| formula | case | theory | remark | log10(equilibrium coverage) of the molecularly adsorbed species at 250 °C, as a fraction of sites and with reactions neglected |
|---|---|---|---|---|
| amorphous Si₃N₄ film surface with NH₂ and NH site densities of 4.3 and 4.3 nm⁻², respectively | Mo(CO)6 adsorbed on a full inhibitor layer of butylamine (bound by BuNH2 → C4H11N*; 1.7 per nm²), less one molecule per cell,, 1.16 nm² cell, gas at 10 Pa | transition-state theory on optB88-vdW//r2SCAN+rVV10 | not checked against measurements; one patch of a glass that a learned potential made; the slab has a lower form; with estimated vibrations | -6.0 |
| amorphous SiO2 with 4.1 OH per nm² | bis(ethylbenzene)molybdenum adsorbed on a full inhibitor layer of (dimethylamino)trimethylsilane (bound by SiMe3(NMe2) + H* → SiC3H9* + C2H7N; 2.8 per nm²), 1.45 nm² cell, gas at 10 Pa | transition-state theory on HSE06-D3(BJ)//r2SCAN+rVV10 | not checked against measurements; one patch of a glass that a learned potential made; the slab has a lower form; with estimated vibrations | -8.1 |